wurtzite GaN (P63mc), Li on Ga's site next to S on N's site, charge 0, spin 1/2, about Cs symmetry, nucleus: Ga with 4 N at 1.94 to 1.96 Å, 3.51 Å from the atom with the most spin, mean of 2 alike
functional: DD-PBE0 on HSE06 geometries
remark: the isotropic part lacks core polarization
isotropic hyperfine parameter a(⁶⁹Ga): -5.33 MHz
⁶⁹Ga anisotropic hyperfine parameter b (A∥ = a + 2b): 0.37 MHz